DFT results

r2SCAN + Kubo-Greenwood on PBEsol geometries run on ZrN in No. 225, randomly distributed N vacancies, 2.9 per 100 lattice sites, or 6% of the N sites, atoms at rest, averaged over directions (remark: not checked against measurements) finished: residual resistivity ρ_0 = 32.0 micro-ohm cm, residual resistivity per unit defect concentration = 11 μΩ cm per % of sites
LDA + Kubo-Greenwood on PBEsol geometries run on CaSi2 in No. 166, randomly distributed Ca vacancies, 6.1 per 100 lattice sites, or 18% of the Ca sites, atoms at rest, averaged over directions (remark: not checked against measurements; over 15% unsure, as the sampled cells differ) finished: residual resistivity ρ_0 = 259 micro-ohm cm, residual resistivity per unit defect concentration = 43 μΩ cm per % of sites
LDA + Kubo-Greenwood on PBEsol geometries run on RuSi in Pm-3m, randomly placed interstitial O atoms, 6.1 per 100 lattice sites, atoms at rest, averaged over directions (remark: not checked against measurements) finished: residual resistivity ρ_0 = 151 micro-ohm cm, residual resistivity per unit defect concentration = 25 μΩ cm per % of sites
PBEsol + Kubo-Greenwood run on LiAl3 in No. 221, antisite mixing between the sublattices, long-range order parameter 0.74, where 1 is ordered and 0 random, atoms at rest, averaged over directions (remark: not checked against measurements) finished: residual resistivity ρ_0 = 18.2 micro-ohm cm
LDA + Kubo-Greenwood on PBEsol geometries run on AlNi in No. 221, randomly distributed Ni vacancies, 2.8 per 100 lattice sites, or 6% of the Ni sites, atoms at rest, averaged over directions (remark: not checked against measurements) finished: residual resistivity ρ_0 = 9.8 micro-ohm cm, residual resistivity per unit defect concentration = 3.5 μΩ cm per % of sites
r2SCAN + Kubo-Greenwood on PBEsol geometries run on ScAl3 in No. 221, aluminum atoms randomly occupying scandium lattice sites, 5.8 per 100 lattice sites, or 23% of the Sc sites, atoms at rest, averaged over directions (remark: not checked against measurements) finished: residual resistivity ρ_0 = 41.3 micro-ohm cm, residual resistivity per unit defect concentration = 7.2 μΩ cm per % of sites
LDA + Kubo-Greenwood on PBEsol geometries run on AlPd in No. 198, randomly distributed Al vacancies, 6.2 per 100 lattice sites, or 12% of the Al sites, atoms at rest, averaged over directions (remark: not checked against measurements) finished: residual resistivity ρ_0 = 66.1 micro-ohm cm, residual resistivity per unit defect concentration = 11 μΩ cm per % of sites
r2SCAN + Kubo-Greenwood on PBEsol geometries run on NiSi in No. 62, randomly distributed Si vacancies, 3.1 per 100 lattice sites, or 6% of the Si sites, atoms at rest, averaged over directions (remark: not checked against measurements; a cell changed shape, which a film might not allow) finished: residual resistivity ρ_0 = 37.9 micro-ohm cm, residual resistivity per unit defect concentration = 12 μΩ cm per % of sites